First-principles data

[HSE06 on r²SCAN geometries] low-density a-InGaZnO₄ model with ρ = 5.53 g·cm⁻³, O atom (bonded to 3 In and 1 Ga; 3.32 Å from the defect) at an O vacancy holding one H (charge +1; as H on metal; the missing O was bonded to 4 In; nearest metals In at 2.2 Å, In at 2.3 Å, In at 2.5 Å, In at 2.5 Å and Ga at 3.5 Å) (remark: such values missed their lab check; a learned potential made the glass): ¹⁷O QCC (C_Q) = -1.64 MHz